Simulation summary

Crystal & System & Functional & Remark & Result \\
\hline
Ir(111) with a quarter monolayer of O adsorbed at fcc hollows in a (2×2) pattern & Cl atom (bonded to Mo; one of 2 alike) of intact adsorbed MoOCl4, adsorbate coverage of 0.98 per nm² & r²SCAN ΔSCF on r²SCAN+rVV10 geometries & not checked against measurements; at best metastable, as a reacted form is lower & ΔBE(Cl 2p3/2) vs. Cl bonded to Mo in MoOCl$_{4}$(g) (adsorbate-free surface work function Φ added) -2.76 eV; Cl 2p3/2 BE shift, initial-state part (adsorbate-free surface WF added, reference: Cl bonded to Mo in gas-phase MoOCl$_{4}$) -0.76 eV; electronic relaxation part of the work-function-corrected chlorine 2p3/2 XPS shift vs. Cl attached to Mo in MoOCl$_{4}$ vapour (Φ of the adsorbate-free surface added) -2.00 eV \\
bare (010) surface of NiSi (space group Pnma, b < a and b < c) & Cl atom (bonded to Si of the surface) of reacted NbCl5 (split into Cl3Nb (on Ni and Si), Cl (on Si) and Cl (on Ni and Si)), adsorbate coverage of 0.89 per nm² & PBEsol ΔSCF on r²SCAN+rVV10 geometries & not checked against measurements; the thin slab distorts; the surface is metastable, as it has a lower form; other products may be lower & ΔE$_{B}$(Cl 2p3/2) + Φ(adsorbate-free surface), relative to the average over 5 Cl bonded to Nb in gaseous NbCl$_{5}$ -2.72 eV \\